First-principles data

PET-OMat-S (machine-learned potential) gives a neutral Cu antisite on the Co site in TaCo2Cu [P4/mmm, tetragonal] (relative to the pure elements, supercell of 32 atoms) a formation energy E_f of 1.03 eV.
DFT-PBEsol gives Sc4HfN5 [Immm, orthorhombic] a D(E) averaged from about 0.2 eV below to about 0.2 eV above EF of 0.136 states/eV per atom, a polycrystalline shear modulus in the Voigt-Reuss-Hill approximation of 177.1 GPa, a VRH Young's modulus of 421.7 GPa, a Hill-averaged Poisson ratio of 0.191, a longitudinal sound speed in the polycrystalline material of 8.527 km/s and a polycrystalline shear wave velocity of 5.271 km/s.
HISS predicts that YSiO(11-20) [R-3m, rhombohedral] (7.5 Å thick film) has a calculated Eg (direct) of 0.330 eV.
DFT-HSE06 predicts that Ge substituting for Sb (site 1 of 2) in In4P3Sb [P1, triclinic] (substituted fraction x = 1/4) (remark: doubtful) has a substitution energy of 0.82 eV.